Task: estimate the PET-OMat-S (machine-learned potential) result for tetragonal YAg<sub>2</sub>Ga<sub>2</sub> [I4/mmm] (P = 2.5 GPa).
Answer: mean atomic volume 19 Å^3/atom

Task: estimate the PET-OMat-S (machine-learned potential) result for VCrIr10 [Imm2] (remark: without LO-TO splitting).
Answer: top zone-centre optical mode 254 cm^-1

Task: estimate the BEEF-vdW result for Co4Pd5Ni [P2/m].
Answer: net spin moment 1.0 Bohr magnetons per atom

Q: What does DFT (LDA) give for SnMgSeTe [P63mc] (remark: doubtful)?
A: The CBM effective mass is 0.30 m₀.

Q: What does rev-vdW-DF2 give for monoclinic Cu<sub>3</sub>Sn<sub>4</sub>GeO<sub>8</sub> [Pm] (P = 3 GPa)?
A: The electronic DOS in a window of about ±0.4 eV centered on the Fermi energy is 0.356 states/eV per atom, the spin polarization ratio near the Fermi energy is -30.82 % and the largest atomic spin magnetic moment is 0.264 μ_B.

Q: What does BEEF-vdW give for cubic Mn<sub>3</sub>Sn [Fm-3m] (remark: not the ground state)?
A: The computed energy gap is 0.0 eV.
Measurements on Mn3Sn (P63/mmc) find a band gap of 0 eV (a metal, no gap).

Task: estimate the MACE-MPA-0 (machine-learned potential) result for Cd5SSeTe3 [R3m].
Answer: bulk modulus 37 GPa

Task: estimate the PET-OMat-S (machine-learned potential) result for VSiC2 [R3m].
Answer: heat of formation 0.1 eV per atom